third intermediate in the aqueous oxidation of the Al-As bond of AlCl2(H2O)-AsH2 (a cluster model of AlAs) by H2O2, 3 further explicit waters, etchant at 1 mol/L, multistep oxidation; at this point: with the bond whole and a new group other than water on the metal | ωB97M-V/SMD//B3LYP-D4 | Al-As Wiberg bond order (bond to the leaving group): 0.39 | intrinsic atomic orbital charge on the central Al: 1.08 e | intrinsic atomic orbital charge on the leaving As: 0.27 e